Simulation summary

Li₂PaPuCl₈ in P-1 / r2SCAN+rVV10 / mean atomic volume 27.3 Å3/atom
V₁₂Al₃As in Pmmm / DFT-r2SCAN / mean atomic volume 13.7 Å3/atom
KCoMoCl6 in C2 / r2SCAN+U+rVV10 / mean atomic volume 26.5 Å3/atom
Hf₃Zn₂Al₄ in C2/m / DFT-r2SCAN / mean atomic volume 17.1 Å3/atom
Y₆CrBi₂ in P-62m / r2SCAN+rVV10 / mean atomic volume 29.0 Å3/atom
KReOBr₄ in C2/m / r2SCAN+rVV10 / mean atomic volume 25.7 Å3/atom
Y₃Ru₃Al in Cmcm / DFT-r2SCAN / mean atomic volume 20.7 Å3/atom
K3PdO2 in Pnnm / DFT-r2SCAN / mean atomic volume 22.2 Å3/atom
ScRuCu₂ in P4/mmm / DFT-r2SCAN / mean atomic volume 14.0 Å3/atom
Zr₃IrN in Cmcm / DFT-r2SCAN / mean atomic volume 16.9 Å3/atom
La₆Ag₅Au in Cmmm / DFT-r2SCAN / mean atomic volume 27.6 Å3/atom
LaPdPtGe₂ in P4/nmm / DFT-r2SCAN / mean atomic volume 19.5 Å3/atom
BaInMoF₆ in P-3 / r2SCAN+U / mean atomic volume 17.7 Å3/atom
ZrTiTe₃ in P2₁/m / r2SCAN+rVV10 / mean atomic volume 26.7 Å3/atom
CoRu2Ir3 in P21/m / DFT-r2SCAN / mean atomic volume 13.5 Å3/atom
ZrNi₉Zn₂ in P4/mmm / DFT-r2SCAN / mean atomic volume 11.6 Å3/atom
Ca₂MgCu₃Sn₄ in P-4m2 / DFT-r2SCAN / mean atomic volume 22.0 Å3/atom
CdNi₂AsO₆ in P1 / r2SCAN+U / mean atomic volume 10.3 Å3/atom
Tl3YU2Se6 in C2/m / r2SCAN+rVV10 / mean atomic volume 29.6 Å3/atom
PbGdCuS₃ in Cmcm / DFT-r2SCAN / mean atomic volume 22.1 Å3/atom
LiYAuGa in F-43m / DFT-r2SCAN / mean atomic volume 18.2 Å3/atom
Pt₃Ge₄ in R-3m / DFT-r2SCAN / mean atomic volume 17.6 Å3/atom
ordered W₀.₅Mo₀.₅Pt in Pmm2 / DFT-r2SCAN / mean atomic volume 15.2 Å3/atom
La₃RuSi₂ in Pnma / DFT-r2SCAN / mean atomic volume 26.0 Å3/atom